Calculated properties

- HfNbS4 in C2/m: r2SCAN+rVV10 states at the Fermi level 0.39 per eV per atom
- Mg2SnGeP4 in I-4: DFT (r2SCAN) bulk over shear modulus 2.08, longitudinal sound speed 5.85 km/s, transverse sound speed 3.17 km/s, mean sound speed 3.53 km/s, Debye temperature 367 K, minimum lattice thermal conductivity 0.83 W/(m K)
- YRhGa in Pnma: DFT (r2SCAN) quadrupole coupling size (Ga) 23.5 MHz, highest NQR line (Ga) 11.8 MHz
- La6SnS5 in C2/m: r2SCAN+rVV10 nearest neighbours (La–S) 2.90 Å, nearest neighbours (La–Sn) 3.10 Å